First-principles data

With LAK on r2SCAN geometries, we obtain for an O atom (bonded to 1 Ga and 3 Zn; 3.32 Å from the defect) at an O vacancy (charge +2; the missing O was bonded to 2 In and 2 Zn; nearest metals Zn at 1.7 Å, In at 2.6 Å, Ga at 3.0 Å, Zn at 3.1 Å and Zn at 3.2 Å) in amorphous In-Ga-Zn-O (In:Ga:Zn = 1:1:2) (remark: such values missed their lab check; a learned potential made the glass; includes a lasting rearrangement of the glass) a quadrupole coupling C_Q of ¹⁷O of 2.92 MHz. With r²SCAN, we obtain for an O atom (bonded to 1 In and 2 Ga; 2.79 Å from the defect) at an O vacancy holding one H (charge +1; as H on metal; the missing O was bonded to 2 In and 1 Ga; nearest metals Ga at 1.9 Å, In at 2.1 Å, In at 2.5 Å, Ga at 3.5 Å and In at 3.5 Å) in amorphous InGaZnO4 generated with a cooling rate of 270 K/ps (remark: such values missed their lab check; a learned potential made the glass) a quadrupole coupling C_Q of ¹⁷O of 6.28 MHz and a field-gradient asymmetry η of 0.34. With PBEsol + Boltzmann transport with a constant mean free path, we obtain for KP2Rh2 [I4/mmm] (relaxed using the r2SCAN functional) (remark: the same calculation in r2SCAN missed its lab check; a component's sign depends on the scattering that is assumed; so anisotropic that a polycrystal's value can lie far from the mean) an ordinary weak-field Hall coefficient at 295 K (negative if electron-like) (field along a) of -7.29 ×10⁻¹⁰ m³/C, an ordinary weak-field Hall coefficient at 295 K (negative if electron-like) (field along c) of -7.31 ×10⁻¹⁰ m³/C and an ordinary weak-field Hall coefficient at 295 K (negative if electron-like) (averaged over directions) of -7.30 ×10⁻¹⁰ m³/C. With RPBE//r2SCAN+rVV10, we obtain for the reaction SiH2Cl2(g) → SiHCl2* + H* (dissociative adsorption) at the two atoms of one dimer (bare Si and bare Si) on clean Si(001)-2×1, calculated in a cell of four dimers (1.18 nm² cell) (remark: r2SCAN+rVV10 missed its lab check on barriers; a barrierless path may exist) an activation barrier (from the adsorbed state) of 0.43 eV, a transition-state energy (relative to the separated reactants) of 0.52 eV, a reverse barrier of 2.13 eV and an overall barrier (largest rise from any state to a later one) of 0.52 eV. With r2SCAN+rVV10, we obtain for the removal of one surface atom as H2O(g) on bare m-HfO2(001) + 5.7 HBr(ads)/nm² in a rearranged geometry (1.05 nm^2 surface supercell) (remark: not checked against measurements; a rebuilt layer, which a real surface needn't reach; an upper bound) a removal energy (at the easiest site found, with any ligands taken from the surface) of 1.19 eV. With optB88-vdW//rev-vdW-DF2, we obtain for H2(ads) → 2 H(ads) on Rh(111) with 7.0 preadsorbed Cl atoms per nm² (cell cross-section 1.01 nm^2) (remark: the same calculation in rev-vdW-DF2 missed its lab check on clean surfaces' barriers) an activation barrier from the adsorbed reactant of 0.31 eV, a reverse activation barrier from the separately adsorbed products of 0.62 eV and an energy of the transition state relative to the gas-phase reactant of 0.25 eV. Calculations on the (112) twin boundary in β-Ga2O3 with r²SCAN yield a radius of the largest interstitial hole, to the nearest nucleus of 2.30 Å. With transition-state theory on optB88-vdW//r2SCAN+rVV10, we obtain for the reaction O-H* + Ru(acac)3 → O-Ru(acac)2* + Hacac (Ru(acac)3 = tris(acetylacetonato)ruthenium) on amorphous MoO3 with 4.1 OH per nm² (a model of molybdenum's native oxide) (1.46 nm² cell, gas at 10 Pa) (remark: r2SCAN+rVV10 missed its lab check on sticking probabilities; an electron probably moves on adsorption; an upper limit; from a constrained structure, not a true saddle; one patch of a glass that a learned potential made; the adsorbed molecule is an ion; with estimated vibrations) a log10 of the net rate per site in s⁻¹, ignoring competing reactions (150 °C) of -0.4, a log10 of the net rate per site in s⁻¹, ignoring competing reactions (250 °C) of 1.7, a log10 of the net rate per site in s⁻¹, ignoring competing reactions (350 °C) of 2.5 and a log10 of the net rate per site in s⁻¹, ignoring competing reactions (450 °C) of 1.5. With r2SCAN + a Boltzmann size-effect model, we obtain for C54 titanium disilicide (top-surface normal (110), J in the surface plane, J ⊥ [1-10], single crystal, p = 0, cell setting a < b < c) (remark: not checked against measurements; its bulk resistivity comes from a calculation that missed its lab check) a thin-film resistivity at 295 K (5 nm thick) of 25.5 μΩ cm, a thin-film resistivity at 295 K (10 nm thick) of 18.7 μΩ cm and a thin-film resistivity at 295 K (20 nm thick) of 15.1 μΩ cm. Calculations on Al(CH3CH(CH2)CH3)(Me-amd) adsorbed on Al-terminated θ-CuAl2(001) (Me-amd: N,N'-dimethylacetamidinate) with r2SCAN+rVV10//rev-vdW-DF2 (remark: the same calculation in rev-vdW-DF2 missed its lab check) yield a formation energy (against Al(s), CH4(g), NH3(g) and H2(g)) of 5.01 eV. Calculations on an O atom (neighbours In at 2.09 Å (which has 5 O), In at 2.17 Å (5 O), In at 2.19 Å (5 O); 2.44 Å from the defect) at an O vacancy (charge +2; the missing O was bonded to 4 In; nearest metals In at 2.3 Å, In at 2.4 Å, In at 2.5 Å, In at 2.6 Å and In at 3.6 Å) in amorphous In-Ga-Zn-O (In:Ga:Zn = 3:1:1) (broadening width 1 eV, energies corrected to reproduce the experimental peak in ZnO) with r2SCAN with half a core hole (remark: such values missed their lab check; a learned potential made the glass) yield an onset of the O K-edge absorption (where the cross-section reaches 0.25 Mb) of 530.73 eV, a centroid of the O K-edge absorption (over 528 to 548 eV) of 537.78 eV, a peak energy of the O K-edge absorption (1st of 3 peaks) of 533.3 eV, a peak energy of the O K-edge absorption (2nd of 3 peaks) of 536.6 eV and a peak energy of the O K-edge absorption (3rd of 3 peaks) of 544.7 eV. With HSE06 ΔSCF on r2SCAN+rVV10 geometries, we obtain for a Nb atom (bonded to 5 Cl, and to O of the surface) of intact adsorbed NbCl5 on SiO2 (amorphous, 4.1 surface OH per nm²) (0.69 nm⁻² coverage) (remark: its lab check passed, but had no case like this; one small patch, and a learned potential made the glass; the surface is metastable, as it has a lower form; its calibration, in a metal, may not carry over; less sure for a transition metal in a compound) a core-level Nb 3d5/2 binding energy (from the vacuum level of the adsorbate-free surface, calibrated to one measured line) of 213.85 eV.